Crystal & Case & Theory & Remark & Work function of the uncoated surface [eV] \\
\hline
bare Ir(111) & ordered monolayer of the alcohol C12H26O (R-OH → RO* + ½ H2, R = dodecyl), 3.93 molecules per nm², 1 per cell & optB88-vdW on rev-vdW-DF2 geometries & not checked against measurements; noisy by about 0.05 eV & 5.76 \\
bare Al(111) surface & ordered monolayer of the sulfonic acid C18H38O3S (R-SO3H → RSO3* + ½ H2, R = octadecyl), molecules packed at 4.84 per nm², 1 to a cell & optB88-vdW on rev-vdW-DF2 geometries & not checked against measurements; noisy by about 0.05 eV & 4.26 \\